DFT results

| Formula | Symmetry | Functional | Result |
|---|---|---|---|
| K3Ce3US8 | R-3m, #166 | r²SCAN+rVV10 | minimum uranium–sulfur bond distance d_min 2.73 Å; minimum cerium–sulfur bond distance d_min 2.86 Å; minimum potassium–sulfur bond distance d_min 3.21 Å |
| C16H18AuCl2NO2 | P-1, #2 | r²SCAN+rVV10 | minimum hydrogen–carbon bond distance d_min 1.08 Å; minimum carbon–oxygen bond distance d_min 1.23 Å; minimum nitrogen–carbon bond distance d_min 1.33 Å; shortest C–C bond length 1.38 Å; minimum carbon–chlorine bond distance d_min 1.77 Å; minimum gold–carbon bond distance d_min 2.00 Å |
| KLi2I3 | P-4m2, #115 | r²SCAN+rVV10 | minimum lithium–iodine bond distance d_min 2.73 Å; minimum potassium–iodine bond distance d_min 3.69 Å |
| Li2CeSbS4 | Imma | r²SCAN | minimum lithium–sulfur bond distance d_min 2.74 Å; minimum antimony–sulfur bond distance d_min 2.77 Å; minimum cerium–sulfur bond distance d_min 2.83 Å |
| Y2ScAlO | P4/mmm, #123 | r²SCAN | minimum scandium–oxygen bond distance d_min 2.18 Å; minimum yttrium–oxygen bond distance d_min 2.38 Å; minimum yttrium–aluminum bond distance d_min 3.22 Å |
| Y2Ni2Sn | Immm, #71 | r²SCAN | shortest Ni–Ni bond length 2.37 Å; minimum nickel–tin bond distance d_min 2.67 Å; minimum yttrium–nickel bond distance d_min 2.95 Å |
| Y4Cu5As8 | Amm2, #38 | r²SCAN | minimum copper–arsenic bond distance d_min 2.34 Å; minimum yttrium–arsenic bond distance d_min 2.96 Å |
| Fe6Co5Ir | Immm, #71 | r²SCAN | minimum iron–cobalt bond distance d_min 2.44 Å; minimum iron–iridium bond distance d_min 2.53 Å |